{"formula": "Mg5CdO6", "sg": "C2/m", "case": "(001) in-plane biaxial strain of +0.75%", "xc": "HSE06@PBE", "computed band gap E_g [eV]": 4.5}
{"formula": "ZrSi2", "sg": "Fddd", "case": "on the lattice of TaSi2", "xc": "DFT (PBE)", "frequency of the lowest Γ-point optical mode (negative values denote imaginary frequencies) [cm-1]": 178.9}
{"formula": "cubic SrF2", "sg": "Fm-3m", "xc": "DFT (PBE)", "CBM effective mass [mₑ]": 0.52}
{"formula": "GeSi3O8", "sg": "P3", "case": "under an applied pressure of 3 GPa", "xc": "r²SCAN+D3(BJ)", "CBM effective mass [mₑ]": 0.60}
{"formula": "TaWCN", "sg": "P3m1", "xc": "LDA (VWN)", "computed band gap E_g [eV]": 0.0}
{"formula": "SnSSe", "sg": "R3m", "xc": "PBE+D3(BJ)", "DOS near E_F (about ±0.2 eV) [states/eV per atom]": 0.324, "Fermi-surface average of v_F [10⁵ m/s]": 5.607}
{"formula": "LiSr4Mg", "sg": "I422", "case": "(100) biaxial strain, ε_∥ = +3%, ε_⊥ = 0", "xc": "DFT (PBEsol)", "DOS near E_F (about ±0.2 eV) [states/eV per atom]": 1.117, "energy relative to the unstrained structure [meV per atom]": 6.866, "average in-plane normal stress (+ tensile, − compressive) [GPa]": 0.856}
{"formula": "BaSrTi2O6", "sg": "P4/mmm", "xc": "DFT (PBE)", "remark": "doubtful", "formation energy from the elements [eV/atom]": -3.1}
{"formula": "Nb4TiCN4", "sg": "R3m", "case": "under an applied pressure of 7.5 GPa", "xc": "DFT-LDA", "computed band gap E_g [eV]": 0.0}
{"formula": "CuAlAsI", "sg": "R3m", "xc": "PBE+D3(BJ)", "density ρ [g/cm3]": 5.404, "average nearest-neighbor distance ⟨d_NN⟩ [angstrom]": 2.503, "a [angstrom]": 3.841, "unit-cell parameter c [angstrom]": 21.10, "mean distance between the iodine site and the 3 closest atoms [angstrom]": 2.855}
{"formula": "TiTaCu2", "sg": "Pmm2", "xc": "SCAN", "DOS near E_F (about ±0.2 eV) [states/eV per atom]": 0.686, "Fermi-surface average of v_F [10⁵ m/s]": 3.602}
{"formula": "Ni3SO6", "sg": "R3", "case": "(0001) in-plane biaxial strain of -0.75%", "xc": "DFT (PBE)", "remark": "not the ground state", "highest spin moment of any atom [Bohr magnetons]": 1.580, "energy relative to the unstrained structure [meV per atom]": 1.239, "average in-plane normal stress (+ tensile, − compressive) [GPa]": -2.812}
{"formula": "InGaZnO4", "sg": "R3m", "case": "-1% uniaxial strain along [11-20]", "xc": "DFT (PBEsol)", "a [angstrom]": 3.320, "unit-cell parameter c [angstrom]": 25.87, "density ρ [g/cm3]": 6.379, "average nearest-neighbor distance ⟨d_NN⟩ [angstrom]": 1.983, "shortest Zn nearest-neighbour distance [angstrom]": 1.970, "longest Zn bond length in the first coordination shell [angstrom]": 1.994, "experimental value": "InGaZnO4 (amorphous): density = 5.9 g/cm³ (film, X-ray reflectivity)"}
{"formula": "LaAg2Al3", "sg": "P6/mmm", "xc": "DFT (PBEsol)", "density ρ [g/cm3]": 6.223, "average nearest-neighbor distance ⟨d_NN⟩ [angstrom]": 2.784, "a [angstrom]": 5.563, "unit-cell parameter c [angstrom]": 4.337, "mean distance between the silver site and the 6 closest atoms [angstrom]": 2.698}
{"formula": "BiSbSeTe2", "case": "two-dimensional crystal", "xc": "LAK", "remark": "doubtful", "CBM depth below vacuum [eV]": 4.4}
{"formula": "TiSn3S8", "sg": "R-3m", "case": "+2% strain applied along the [11-20] axis", "xc": "PET-MAD-S 1.6 (machine-learned potential)", "V/N [A^3/atom]": 23}